According to DFT (PBE), PbSiC2 [P3m1] has a lattice parameter a of 3.417 Å and a unit-cell parameter c of 22.77 Å.

At the DFT (PBEsol) level, FeNiB [Fmmm] shows a lattice parameter a of 4.148 Å, a cell length b of 6.969 Å, a unit-cell parameter c of 7.123 Å, a density ρ of 8.088 g/cm³, a mean nearest-neighbour (NN) spacing of 2.108 Å and a separation of the closest pair of atoms of 2.074 Å.

At the DFT (PBE) level, NaBiSe2 [Fd-3m] shows a lattice parameter a of 12.07 Å, a density ρ of 5.889 g/cm³, a mean nearest-neighbour (NN) spacing of 2.999 Å and a separation of the closest pair of atoms of 2.980 Å. As measured, NaBiSe2 (NaCl type, disordered cations, Fm-3m) has a density of 6.4 g/cm³ (powder, pycnometer).

According to DFT (PBEsol), Zn_Si (next to 4 Co) in Co2NiSi6 [C2/m] (substitution level 1/24) has a lattice parameter a of 5.339 Å, a cell length b of 5.332 Å, a unit-cell parameter c of 8.443 Å, a doped-site bond distance d_avg, averaged over the 4 nearest neighbours of 2.403 Å and a relative change in volume per atom of 0.691 %.

According to PBE+D3(BJ), Mo3Se2S4 [P1] has a lattice parameter a of 5.527 Å, a cell length b of 5.529 Å, a unit-cell parameter c of 6.403 Å, a density ρ of 5.857 g/cm³, a mean nearest-neighbour (NN) spacing of 2.426 Å and a mean spacing of neighbouring layers of 6.148 Å.

At the DFT (PBE) level, Te_As in Al6AsP2Sb3 [Cm] (substitution level 1/4) shows a lattice parameter a of 7.258 Å, a cell length b of 12.59 Å, a unit-cell parameter c of 7.246 Å, a doped-site bond distance d_avg, averaged over the 4 nearest neighbours of 2.795 Å and a relative change in volume per atom of 1.136 %.

At the DFT (PBEsol) level, ordered W0.5Mo0.5O3 [Pmm2] shows a lattice parameter a of 3.770 Å, a cell length b of 7.498 Å, a unit-cell parameter c of 3.945 Å, a density ρ of 5.596 g/cm³, a mean nearest-neighbour (NN) spacing of 1.820 Å and an avg. distance from Mo to its 5 NNs of 1.860 Å.

At the PBE+D3(BJ) level, BiSbTe3 [P2/m] shows a lattice parameter a of 7.506 Å, a cell length b of 4.325 Å, a unit-cell parameter c of 10.30 Å, a density ρ of 7.308 g/cm³, a mean nearest-neighbour (NN) spacing of 3.053 Å and a lattice parameter β (conventional cell) of 104.1 degrees.

At the DFT (PBEsol) level, PdPtSbBi [P3m1] shows a lattice parameter a of 4.216 Å, a unit-cell parameter c of 5.556 Å, a density ρ of 12.27 g/cm³, a mean nearest-neighbour (NN) spacing of 2.752 Å and a separation of the closest pair of atoms of 2.715 Å.

At the DFT (PBE) level, Hg substituting for Ga in ScGaO3 [R3c] (1 in 8) shows a lattice parameter a of 5.279 Å, a unit-cell parameter c of 14.23 Å, a doped-site bond distance d_avg, averaged over the 6 nearest neighbours of 2.338 Å and a relative change in volume per atom of 3.848 %.

According to DFT (PBE), rock salt TiC has a lattice parameter a of 4.335 Å. Measurements on it find a = 4.329 Å (NaCl (B1) type, stoichiometric composition).

At the DFT (PBE) level, Ta substituting for Hf (site 1 of 2) in Hf2TiVO8 [Pm] (1 in 4) shows a lattice parameter a of 6.278 Å, a cell length b of 3.936 Å, a unit-cell parameter c of 9.043 Å, a doped-site bond distance d_avg, averaged over the 5 nearest neighbours of 1.954 Å and a relative change in volume per atom of 0.234 %.

At the DFT (PBE) level, N_C (site 2 of 7) in SnSi6C7 [R3m] (4.76% N doping) shows a lattice parameter a of 3.163 Å, a unit-cell parameter c of 54.47 Å, a doped-site bond distance d_avg, averaged over the 4 nearest neighbours of 1.941 Å and a relative change in volume per atom of -0.442 %.

According to PBE+D3(BJ), Nb_Sn (next to 2 S and 4 Se) in SnSSe [C2/m] (8.33% Nb doping) has a lattice parameter a of 13.48 Å, a cell length b of 3.753 Å, a unit-cell parameter c of 6.474 Å, a doped-site bond distance d_avg, averaged over the 6 nearest neighbours of 2.581 Å and a relative change in volume per atom of -0.203 %.

At the DFT (PBEsol) level, Mn_Nb (3-fold site) in Ta2Nb2C3 [R3m] (substitution level 1/8) shows a lattice parameter a of 3.091 Å, a unit-cell parameter c of 30.43 Å, a doped-site bond distance d_avg, averaged over the 3 nearest neighbours of 2.024 Å and a relative change in volume per atom of -1.490 %.

According to r2SCAN meta-GGA, ZnHf2N3I [P4/mmm] has a lattice parameter a of 3.173 Å, a unit-cell parameter c of 10.43 Å, a density ρ of 9.349 g/cm³, a mean nearest-neighbour (NN) spacing of 2.281 Å and an avg. distance from Zn to its 6 NNs of 2.226 Å.

At the DFT (PBEsol) level, O substituting for P in NbP [P63/mmc] (25% O) shows a lattice parameter a of 3.168 Å, a unit-cell parameter c of 6.567 Å, a doped-site bond distance d_avg, averaged over the 6 nearest neighbours of 2.353 Å and a relative change in volume per atom of -8.002 %.

According to DFT (PBE), Cd3S2Se [P3m1] has a lattice parameter a of 4.244 Å, a unit-cell parameter c of 10.41 Å, a density ρ of 4.912 g/cm³, a mean nearest-neighbour (NN) spacing of 2.579 Å and a separation of the closest pair of atoms of 2.558 Å.

At the DFT (PBEsol) level, Sn_Al in InAlS3 [R-3] (substitution level 1/6) shows a lattice parameter a of 6.338 Å, a unit-cell parameter c of 17.24 Å, a doped-site bond distance d_avg, averaged over the 6 nearest neighbours of 2.608 Å and a relative change in volume per atom of 3.023 %.

According to DFT (PBEsol), Pb_Ga in ordered Ga0.5Al0.5 [R-3m] (substitution level 1/25) has a lattice parameter a of 2.880 Å, a unit-cell parameter c of 14.46 Å, a doped-site bond distance d_avg, averaged over the 12 nearest neighbours of 3.024 Å and a relative change in volume per atom of 2.003 %.

According to PBE+D3(BJ), Ta substituting for Nb in NbWSe3Te [P3m1] (1 in 4) has a lattice parameter a of 3.392 Å, a unit-cell parameter c of 13.02 Å, a doped-site bond distance d_avg, averaged over the 6 nearest neighbours of 2.665 Å and a relative change in volume per atom of 0.124 %.

At the r2SCAN meta-GGA level, Ga_Sn in SnGe2SiO8 [C2/m] (substitution level 1/4) shows a lattice parameter a of 8.772 Å, a cell length b of 5.823 Å, a unit-cell parameter c of 4.449 Å, a doped-site bond distance d_avg, averaged over the 6 nearest neighbours of 1.968 Å and a relative change in volume per atom of -1.084 %.

At the DFT-LDA level, Pd3Zn [P6_3/mmc] shows a lattice parameter a of 5.395 Å, a unit-cell parameter c of 4.388 Å, a density ρ of 11.55 g/cm³, a mean nearest-neighbour (NN) spacing of 2.678 Å and an avg. distance from Zn to its 12 NNs of 2.691 Å.

According to r2SCAN meta-GGA, Cd substituting for In in Sc2InN3 [P-3m1] (1 in 8) has a lattice parameter a of 3.237 Å, a unit-cell parameter c of 15.64 Å, a doped-site bond distance d_avg, averaged over the 6 nearest neighbours of 2.382 Å and a relative change in volume per atom of 0.278 %.

According to PBE+D3(BJ), Br substituting for Se (site 3 of 4) in VSSe [P3m1] (8.33% Br) has a lattice parameter a of 3.211 Å, a unit-cell parameter c of 24.02 Å, a doped-site bond distance d_avg, averaged over the 3 nearest neighbours of 2.535 Å and a relative change in volume per atom of 0.375 %.

At the PBE+D3(BJ) level, CeLaTe6 [Amm2] shows a lattice parameter a of 4.378 Å, a cell length b of 4.366 Å, a unit-cell parameter c of 25.53 Å, a density ρ of 7.110 g/cm³, a mean nearest-neighbour (NN) spacing of 3.159 Å and a mean spacing of neighbouring layers of 12.76 Å.

According to DFT (PBE), Ga substituting for Si in Si2N2O [Cmc21] (1 in 12) has a lattice parameter a of 9.049 Å, a cell length b of 5.579 Å, a unit-cell parameter c of 4.943 Å, a doped-site bond distance d_avg, averaged over the 4 nearest neighbours of 1.884 Å and a relative change in volume per atom of 2.486 %.

According to DFT (PBE), Cr_Mn in MnHgSe2 [Cm] (substitution level 1/8) has a lattice parameter a of 7.376 Å, a cell length b of 4.301 Å, a unit-cell parameter c of 7.360 Å, a doped-site bond distance d_avg, averaged over the 4 nearest neighbours of 2.530 Å and a relative change in volume per atom of -0.212 %.

According to DFT (PBE), W_Nb in Li2TaNbO6 [R-3] (substitution level 1/4) has a lattice parameter a of 5.211 Å, a unit-cell parameter c of 13.86 Å, a doped-site bond distance d_avg, averaged over the 6 nearest neighbours of 1.949 Å and a relative change in volume per atom of 0.029 %.

According to DFT (PBEsol), Si_N (site 6 of 6) in InGa2Al3N6 [P3m1] (substitution level 1/18) has a lattice parameter a of 3.239 Å, a unit-cell parameter c of 15.92 Å, a doped-site bond distance d_avg, averaged over the 3 nearest neighbours of 2.355 Å and a relative change in volume per atom of 4.366 %.

According to DFT (PBEsol), ScAl2N3 [P3m1] has a lattice parameter a of 3.193 Å and a unit-cell parameter c of 7.953 Å.

According to DFT (PBEsol), C_N (site 2 of 8) in ordered Ga0.125Al0.875N [Pm] (12.5% C doping) has a lattice parameter a of 7.511 Å, a cell length b of 3.095 Å, a unit-cell parameter c of 7.463 Å, a doped-site bond distance d_avg, averaged over the 4 nearest neighbours of 1.991 Å and a relative change in volume per atom of 2.209 %.